DFT results

1. β-Si3N4(0001) with 6.0 NH2 and 6.0 NH per nm², surface N atom (bonded to 2 Si, and to Al of the adsorbate; 1.4 Å below the adsorbate-free surface's top heavy atom) beside the adsorbed product of the step N-AlMe(OiPr)* + NH3 → N-Al(NH2)(OiPr)* + CH4 (earlier: AlMe2(OiPr) monomer binds at N-H and loses Me as CH4), coverage 0.67 per nm²: r²SCAN+rVV10 (remark: the product may have lower forms) r(N-Si) 1.70 Å, substrate–adsorbate bond distance d(N–Al) 1.87 Å